DFT results

CrF4Tl (C2/c, No. 15) / a search for hops corrected in HSE06 (with a learned potential, which alone relaxed some or all structures) / migration barrier for F by vacancies along the easiest path, by HSE06 0.337 eV
CuF4Sr (I4/mcm, No. 140) / HSE06 (on a learned potential's structures, which DFT didn't relax again where its forces were small, with any size correction from that potential's own relaxations, and in HSE06's lattice) / migration barrier for F by vacancies along the easiest path, by HSE06 0.238 eV